DFT results

Compound & Symmetry & Case & Functional & Remark & Formation energy [eV] \\
\hline
MgZr$_{3}$Ni$_{8}$ & Cm, No. 8 & neutral magnesium-on-nickel antisite defect (MgNi) (site 4 of 4), 36-atom supercell, referenced to the pure elements & HSE06 & doubtful: it includes the strain energy of another functional's geometry & 1.02 \\